| formula | symmetry | case | functional | remark | result |
|---|---|---|---|---|---|
| amorphous InGaZnO4 bearing 6.9 OH groups per square nanometer | - | surface Ga atom (bonded to 4 O, and to N of the adsorbate; 1.1 Å below the adsorbate-free surface's top heavy atom) beside the adsorbed product of the step O-Ga(NMe2)2* + H2O → O-Ga(NMe2)(OH)* + HNMe2 (earlier: Ga(NMe2)3 monomer binds at O-H and loses NMe2 as HNMe2), areal coverage of 0.86 per square nanometer | r²SCAN on r²SCAN+rVV10 geometries | one small patch, and a learned potential made the glass; the surface is metastable, as it has a lower form; the product may have lower forms | ground-state Bader charge of Ga 1.87 e; Q_Bader of Ga (final state, incl. core-hole charge) 2.24 e |
| rearranged form of bare monoclinic HfO2(001), then modified (O replaced by 2 F: 11.4 per nm²) | - | recoil ejection of HfF from the surface, kick along the outward normal to the group HfF as a whole with ligands that it shared with its neighbours, which has 2 Hf-O, 4 Hf-F and 1 F-Hf bonds to the surface and whose Hf lies 1.22 Å below the highest atom, 1.06 nm² cell at 0 K, one trajectory after a recoil of 20.23 eV, the departing fragment being the kicked atoms with any ligands that hung on them, less any that have broken away | r²SCAN molecular dynamics | may be off, as the trajectory didn't conserve energy well | μ of the departing fragment within its integration spheres at 131.63 fs 0.00 Bohr magnetons; μ of the departing fragment within its integration spheres at 159.53 fs 0.00 Bohr magnetons; μ of the departing fragment within its integration spheres at 192.32 fs 0.00 Bohr magnetons; μ of the departing fragment within its integration spheres at 231.48 fs 0.00 Bohr magnetons; μ of the departing fragment within its integration spheres at 271.25 fs 0.00 Bohr magnetons; μ of the departing fragment within its integration spheres at 310.25 fs 0.00 Bohr magnetons |
| hexagonal La2O3 | - | F at the O position, O site in a shell of 6 La, mean radius 2.73 Å, charge states +1 and 0 with net moments of 0 μB and 1 μB respectively | hybrid DFT (HSE06) | the host also self-traps holes; such energies were too low in their lab check | Eem for hole capture at q = 0 (vertical, if radiative) 3.98 eV |
| H-covered GaN(000-1) | - | neutral Ge atom on Ga's site, H on three top atoms in four, 1.05 nm² cell | r²SCAN+rVV10 | the polar slab has an unscreened field | ⟨d(Ge–host)⟩, layer 4 1.89 Å; mean Ge-host bond distance (Ge in the 6th atomic layer) 1.88 Å |
| the reaction AlH2(hfac)* → AlH2* + hfac* on Al/Cu-terminated η2-CuAl(001) (axes b < c < a) | - | hfac: hexafluoroacetylacetonate | rev-vdW-DF2 | this method puts whole depositions too far uphill | reaction energy with each species adsorbed separately 0.79 eV |
| rhombohedral YOF | - | Ca at the Y position | DFT (r2SCAN) | - | no. of unpaired electrons for defect charge +2 1; no. of unpaired electrons for defect charge 0 1; no. of unpaired electrons for defect charge -1 0.0; Ca local moment for q = +2 (PAW sphere) 0.00 Bohr magnetons |
| bare MgO(100) surface | - | ligand transfer O* + TiF4 → O-TiF3* + F*, which hands F to a top Mg atom (originally bonded to 5 O), 1.41 nm² supercell | HSE06-D3(BJ)//r²SCAN+rVV10 | not checked against measurements; a higher saddle may lie on the way; the saddle may be that of another motion | activation barrier relative to the adsorbed state 2.34 eV; TS energy relative to separated reactants -0.23 eV; reverse barrier 0.00 eV |
| reaction Ru(CO)4* → Ru(CO)3* + CO* on Ru/Si-terminated CsCl-type RuSi(110) precovered with 3.1 N(CH3)2 per nm² | - | supercell area of 0.97 nm² | harmonic transition-state theory on RPBE//rev-vdW-DF2 | the surface itself rearranges; may be too fast, as any rise to the separated fragments isn't counted | log10(kf/s⁻¹) at 200 °C 3.0; log10(kf/s⁻¹) at 300 °C 4.6; log10(kf/s⁻¹) at 400 °C 5.7; log10 of the reactive sticking coefficient at 300 °C, neglecting site blocking by the layer -4.7 |
| amorphous oxide of Ga and Zn in the atomic ratio 1:1 | - | Zn atom (bonded to 5 O at 1.90 to 2.40 Å), quenched, defect-free, sample ID 5 | DFT (r2SCAN) | such values missed their lab check; a learned potential made the glass | C_Q(⁶⁷Zn) 27.6 MHz; electric field gradient asymmetry parameter 0.26 |
| beta-Si3N4 | - | Si-on-N antisite defect complexed with H in an interstitial position, N site in a shell of 3 Si, mean radius 1.74 Å, charge states +1 and 0 with net moments of 1 μB and 0 μB respectively | HISS | one charge is never the lowest (negative U); such values missed their lab check | vertical emission energy for recombination of a conduction band electron with the defect in charge state +1 3.30 eV; vertical photoionization energy for electron emission from charge state 0 6.18 eV; Eem for hole capture at q = 0 (vertical, if radiative) 0.44 eV; optical ionization energy (vertical) for hole detrapping from charge +1 3.32 eV |
| baddeleyite (ZrO2) | - | Pt at the Zr position, charge +2, spin 1, about C1 symmetry, nucleus: Zr with 7 O at 2.06 to 2.26 Å, 4.33 Å from the atom with the most spin | hybrid DFT (HSE06) | hardly checked against measurements for such a metal; a lower, rearranged state exists; the isotropic part lacks core polarization | ⁹¹Zr anisotropic hyperfine coupling constant b (A∥ = a + 2b) -1.18 MHz |
| single hafnium adatom at an A-type step, with its square microfacet, on Ti(0001) | - | - | transition-state theory on RPBE with PBEsol's prefactor | the same calculation in r2SCAN+rVV10 missed its lab check on barriers | jump rate per path over the step edge to the lower terrace at 25 °C 1.4e-13 s⁻¹; jump rate per path over the step edge to the lower terrace at 100 °C 1.4e-08 s⁻¹; jump rate per path over the step edge to the lower terrace at 250 °C 0.0069 s⁻¹; jump rate per path over the step edge to the lower terrace at 400 °C 10 s⁻¹ |
| In vacancy close to the interface between Al2O3 and the cation-terminated (001) surface of In0.5Ga0.5As | - | 0.3 Å in from the Al2O3-covered, cation-terminated bottom (001) surface of In0.5Ga0.5As, interface 2, site coordinated to 2 As and 3 O | hybrid DFT (HSE06) | one site in one model; this method missed its lab check | isotropic As-75 hyperfine coupling constant of the atom with the largest spin density, charge state 0 179.3 MHz |
| In-Ga-Zn oxide (amorphous, 3:2:1 metal atomic ratio) | - | In atom (bonded to 5 O and 1 H; to 6 O without the defect; 2.01 Å from the defect) at an O vacancy holding one H (charge -1; as H on metal; the missing O was bonded to 3 In; nearest metals In at 1.9 Å, In at 2.0 Å, In at 2.4 Å, In at 3.0 Å and Ga at 3.5 Å) | HSE06 on r²SCAN geometries | such values missed their lab check, which had only other elements; a learned potential made the glass; metals trap two of the electrons, and in HSE06 such forms are almost never as stable as charge +1 | indium-115 quadrupolar coupling C_Q 264 MHz |
| amorphous oxide of In and Ga in the atomic ratio 2:1 | - | O atom (bonded to 2 In and 2 Ga; 3.75 Å from the defect) at interstitial H (charge +1; as a hydroxyl; nearest metals In at 2.5 Å, In at 2.7 Å, Ga at 2.7 Å, In at 2.7 Å and In at 2.9 Å) | LAK on r²SCAN geometries | such values missed their lab check; a learned potential made the glass | ¹⁷O QCC (C_Q) 1.39 MHz |
| bilayer of GaSe-type Ga2SSe (S-Ga-Ga-Se from the bottom) on ZrS2 in AbC BccB stacking | - | stacking order: bottom → top, anions: uppercase, in-plane lattices: strained to match | HSE06 on r²SCAN+rVV10 geometries | not checked against measurements | calculated E_gap 1.5 eV |
| protonolysis reaction SiBr4(g) + H2O2(g) → SiBr3OOH(g) + HBr(g) | - | - | transition-state theory with Eckart tunneling on PBE0-D3(BJ)//ωB97X-D3(BJ) | the same calculation in ωB97M-V missed its lab check on rates | log₁₀ of the second-order rate constant (cm³ molecule⁻¹ s⁻¹) in the infinite-pressure limit at 100 °C -26.0; log₁₀ of the second-order rate constant (cm³ molecule⁻¹ s⁻¹) in the infinite-pressure limit at 200 °C -23.5; log₁₀ of the second-order rate constant (cm³ molecule⁻¹ s⁻¹) in the infinite-pressure limit at 300 °C -21.7; log₁₀ of the second-order rate constant (cm³ molecule⁻¹ s⁻¹) in the infinite-pressure limit at 400 °C -20.5 |
| α-quartz SiO2 | - | Sn at the Si position complexed with Na in an interstitial position, most favourable atomic arrangement for each defect charge | hybrid DFT (HSE06) | the supercell may bias an open shell's anisotropy; depends on the cell's size; not checked against measurements | formation energy relative to the unstrained crystal at -1.5% hydrostatic volume strain, defect charge 0 131 meV; formation energy relative to the unstrained crystal at +1.5% hydrostatic volume strain, defect charge 0 -124 meV; formation energy at -2% (001) biaxial strain relative to the unstrained crystal, q = 0 294 meV; formation energy at +2% (001) biaxial strain relative to the unstrained crystal, q = 0 -261 meV; ΔE_form (-1% strain, uniaxial stress ∥ [100], q = 0, most stable orientation) 38 meV; ΔE_form (+1% strain, uniaxial stress ∥ [100], q = 0, most stable orientation) -111 meV |
| ZrN | Fm-3m | La migration by the vacancy mechanism, on Zr's site, paired with a vacancy of Zr | RPBE on r²SCAN geometries | the same calculation in r2SCAN missed its lab check | Ea for diffusion at constant cv 3.86 eV |
| substitutional Ti at a site 0.3 Å below the Ru(10-11) surface | - | - | rev-vdW-DF2 | this method missed its lab check on pure metals | reaction energy ΔE for host + Ti(s) → Ti-substituted host + Ru(s) -1.31 eV; E_seg (vs. equivalent site 4.4 Å deep, negative when this site is preferred) -0.21 eV |
| the reaction C2H2* → CHC* + H* on Ir(100) | - | - | rev-vdW-DF2 | this method missed its lab check | activation barrier relative to the adsorbed reactant 0.94 eV; Ea,app (from the gas-phase reactant) -2.77 eV |
| Al0.67Sc0.33N:Zn,O (rock salt, Zn cation fraction 2.08%, O anion fraction 2.08%) | - | zero stress, one Al31Sc16ZnN47O special quasirandom structure (SQS) | DFT (r2SCAN) | the same calculation in HSE06 missed its lab check | calculated E_gap (counting any defect levels) 1.9 eV |
| a free-standing (101) film of 6 cation layers cut from tetragonal (P42/nmc) Hf0.5Zr0.5O2 | - | indexed on a 3.6 × 3.6 × 5.2 Å cell, Hf and Zr in alternate planes, with 2 H2O taken up on each face, doped with 1 Si for Hf per 45 Å² cell, dopants in the second cation layer at the face with the higher vacuum level before doping | one-shot HSE06 on r²SCAN+rVV10 orbitals and geometries | the same calculation in r2SCAN+rVV10 missed its lab check | seg. energy vs. mid-slab position (negative = favourable) -0.416 eV per Si |
| O_i near the o-HfO2(100)/a-SiO2 interface | - | 0.5 Å deep in amorphous SiO2 measured from interface 1, +1 state with 1 Hf and 1 O neighbours, -2 state with 1 Hf and 1 Si neighbours | HISS | one site in one model; a metastable level in HSE06; the same calculation in HSE06 missed its lab check | ε(+1/0) − E_VBM (orthorhombic HfO2) 2.68 eV; ε(0/-1) − E_VBM (orthorhombic HfO2) 3.05 eV; ε(-1/-2) − E_VBM (orthorhombic HfO2) 2.17 eV |